DFT results

We ran r2SCAN+rVV10 on Sn<sub>2</sub>OICl (space group #67) and found that its V/N is 25.0 Å³ per atom.
When Pd<sub>2</sub>IrTe<sub>4</sub> (space group #166) is calculated with r2SCAN+rVV10, the V/N is 23.3 Å³ per atom.
When Ac<sub>4</sub>C<sub>2</sub>Br<sub>5</sub> (space group #71) is calculated with r2SCAN+rVV10, the V/N is 29.6 Å³ per atom.
When PbGeTeSe (space group #31) is calculated with DFT-PBE, the V/N is 29.2 Å³ per atom.